Simulation summary

HSE06@PBE predicts that a sheet of Ga3Te2Se (Cm) (2 layers) has an electron affinity (EA) of 3.47 eV.
DFT (PBEsol) gives a (100) film of Te (about 11 Å thick, with S for the outermost Te) a density of states N(E) averaged over approximately EF ± 0.2 eV of 0.587 states/eV per atom.
DFT (PBE) predicts that zinc blende boron antimonide has an a of 5.280 Å, a volumetric mass density of 5.981 g cm⁻³, an average distance from each atom to its closest neighbor of 2.286 Å and a shortest interatomic distance d_min of 2.286 Å.
DFT-LDA predicts that a sheet of MoSeTe (P-3m1, trigonal) (1-layer slab) (remark: doubtful) has an ionization potential of 5.00 eV.